Calculated properties

formula, system, method, remark, result
α-cristobalite SiO₂(101) surface with a single-silanol density of 4.9 nm⁻², "reaction O-Hf(MeCp)2(OMe)* + O3 → O-Hf(MeCp)(OMe)(MeCpO3)* (oxidant's insertion; following O-H* + Hf(MeCp)2Me(OMe) → O-Hf(MeCp)2(OMe)* + CH4; the grafted Hf is bonded to one O of the surface), 1.63 nm² cell", RPBE//r2SCAN+rVV10, not checked against measurements; one determinant describes ozone poorly, activation barrier (from an intermediate) 0.11 eV; transition-state energy (relative to the separated reactants) -0.09 eV; reverse barrier 0.25 eV; overall barrier (largest rise from any state to a later one) 0.24 eV
"bare Si(100), with buckled dimers (p(2×2))", "etch step CH3Cl(g) → CH3 (on 1 Si) + Cl (on 1 Si) (CH3Cl breaking its C-Cl bond), 1.18 nm² cell", rev-vdW-DF2//r2SCAN+rVV10, not checked against measurements, activation barrier (from the adsorbed state) 0.13 eV; transition-state energy (relative to the separated reactants) -0.46 eV; reverse barrier 2.56 eV